Simulation summary

When tetragonal CsRbCdZrO<sub>4</sub> [I-4] is calculated with TASK (remark: doubtful), the harmonic mean of the directional hole effective masses is 3.027 m₀. When orthorhombic Pb<sub>2</sub>Mg<sub>2</sub>S<sub>3</sub>Se [Pmm2] is calculated with PBEsol, the harmonic mean of the directional hole effective masses is 0.523 m₀. We ran rSCAN on Ag<sub>2</sub>BeI<sub>3</sub>Br [Cm, monoclinic] (remark: doubtful) and found that its harmonic mean of the directional hole effective masses is 0.725 m₀. We ran r2SCAN on hexagonal NaBeP [P-6m2] (remark: doubtful) and found that its harmonic mean of the directional hole effective masses is 0.609 m₀. We ran optB86b-vdW on tetragonal Li<sub>3</sub>NbO<sub>4</sub> [I-42m] (remark: doubtful) and found that its harmonic mean of the directional hole effective masses is 2.258 m₀. When orthorhombic CdPb<sub>2</sub>S<sub>3</sub> [Immm] is calculated with r2SCAN, the harmonic mean of the directional hole effective masses is 0.297 m₀. We ran r2SCAN on monoclinic Sr<sub>2</sub>TiPbO<sub>6</sub> [C2/m] (remark: doubtful) and found that its harmonic mean of the directional hole effective masses is 2.003 m₀. We ran r2SCAN on cubic Sr<sub>5</sub>Mg<sub>3</sub>Ge<sub>4</sub> [P-43m] (remark: doubtful) and found that its harmonic mean of the directional hole effective masses is 1.451 m₀. We ran AM05 on tetragonal In<sub>2</sub>BP<sub>3</sub> [I-4m2] (remark: doubtful: the gap is so narrow that the bands may be inverted) and found that its harmonic mean of the directional hole effective masses is 0.149 m₀. We ran r2SCAN on triclinic Ag<sub>2</sub>GaBTeSe<sub>3</sub> [P1] and found that its harmonic mean of the directional hole effective masses is 0.269 m₀, its modulus of rigidity (Hill average) is 18.45 GPa, its Young's modulus (Voigt–Reuss–Hill average) is 49.35 GPa, its highest Gamma-point phonon wavenumber of the calculated cell is 539.3 cm^-1, its excess enthalpy over a mechanical mixture of I-4 Ag<sub>2</sub>GaBSe<sub>4</sub> and I-4 Ag<sub>2</sub>GaBTe<sub>4</sub> is 8.288 meV atom⁻¹ and its Poisson's ratio from the Hill-averaged bulk and shear moduli is 0.337. When trigonal CaAg<sub>2</sub>Se<sub>2</sub> [P-3m1] is calculated with PBEsol, the harmonic mean of the directional hole effective masses is 0.196 m₀, the modulus of rigidity (Hill average) is 24.30 GPa, the Young's modulus (Voigt–Reuss–Hill average) is 64.36 GPa, the elastic stiffness coefficient c<sub>11</sub> is 96.77 GPa and the elastic stiffness coefficient c<sub>12</sub> is 48.41 GPa. We ran N12 on tetragonal MgAl<sub>2</sub>GeN<sub>4</sub> [I-42m] (remark: doubtful) and found that its harmonic mean of the directional hole effective masses is 0.757 m₀.